{"formula": "Ga2SSe", "case": "2D slab", "xc": "DFT-HSE06", "unit-cell edge length a [Å]": 3.687, "b lattice parameter [Å]": 6.379, "height difference Δz between the highest and lowest atoms [Å]": 4.839}